DFT results

Crystal	Case	Method	Remark	Energy of molecular adsorption, with negative values meaning bound [eV]
bare W(110)	1-octanethiol adsorbed, 1.48 nm² cell	r²SCAN+rVV10	-	-2.61
NH₂/NH-terminated amorphous Si₃N₄ (4.3 NH₂/nm², 4.3 NH/nm²)	methanesulfonic acid adsorbed, surface cell area 1.16 nm²	HSE06-D3(BJ)//r²SCAN+rVV10	not checked against measurements; one patch of a glass that a learned potential made; the slab has a lower form	-1.17
bare (111) face of copper	RuO4 adsorbed on a full inhibitor layer of benzotriazole (bound by benzotriazole → C6H4N3* + ½ H2; 4.7 per nm²), surface cell area 1.48 nm²	rev-vdW-DF2//r²SCAN+rVV10	not checked against measurements; it binds more strongly between the inhibitors; the adsorbed precursor is ionized, so this holds only at about one per cell	-0.62
bare (0001) face of ruthenium	dicarbonyl(cyclopentadienyl)cobalt adsorbed on a full inhibitor layer of aniline (bound by aniline → C6H6N* + ½ H2; 1.9 per nm²), surface cell area 1.57 nm²	r²SCAN+rVV10	not checked against measurements	-3.33
amorphous HfO2 with 6.7 OH per nm²	dicarbonyl(cyclopentadienyl)(ethyl)ruthenium adsorbed, 1.19 nm² cell	optB88-vdW//r²SCAN+rVV10	not checked against measurements; one patch of a glass that a learned potential made	-1.15
amorphous Al2O3 with 7.2 OH per nm²	Mo(CO)6 adsorbed on a full inhibitor layer of aniline (bound by aniline + OH* → C6H6N* + H2O; 4.5 per nm²), 1.11 nm² cell	ωB97M-V//r²SCAN+rVV10	not checked against measurements; one patch of a glass that a learned potential made; the slab has a lower form	-0.40
bare Mo(110)	trimethylindium adsorbed on a full inhibitor layer of (dimethylamino)trimethylsilane (bound by SiMe3(NMe2) → SiC5H14N* + ½ H2; 2.0 per nm²), less one molecule per cell,, 1.54 nm² cell	rev-vdW-DF2//r²SCAN+rVV10	not checked against measurements	-0.58
a-SiO₂ with a surface OH coverage of 4.1 per nm²	bis(cyclopentadienyl)cobalt adsorbed on a full inhibitor layer of bis(dimethylamino)dimethylsilane (bound by SiMe2(NMe2)2 + H* → SiC4H12N* + C2H7N; 2.1 per nm²), less one molecule per cell,, surface cell area 1.45 nm²	optB88-vdW//r²SCAN+rVV10	not checked against measurements; one patch of a glass that a learned potential made; the reference layer relaxed to a lower form; the slab has a lower form	-0.94
bare TiN(100)	tetrakis(dimethylamido)hafnium adsorbed on a full inhibitor layer of ethanol (bound by EtOH → C2H5O* + ½ H2; 6.7 per nm²), less one molecule per cell,, 1.78 nm² cell	r²SCAN+rVV10	not checked against measurements	-0.73
amorphous WO₃ with an OH density of 4.1 nm⁻², as a model of native W oxide	MoO2Br2 adsorbed, surface cell area 1.46 nm²	rev-vdW-DF2//r²SCAN+rVV10	not checked against measurements; one patch of a glass that a learned potential made	-0.59
a-Ta₂O₅ with a surface OH coverage of 4.7 per nm²	bis(ethylcyclopentadienyl)ruthenium adsorbed on a full inhibitor layer of acetic acid (bound by AcOH + OH* → C2H3O2* + H2O; 3.9 per nm²), less one molecule per cell,, surface cell area 1.27 nm²	optB88-vdW//r²SCAN+rVV10	not checked against measurements; includes a rearrangement of the surface; one patch of a glass that a learned potential made; the slab has a lower form	-1.70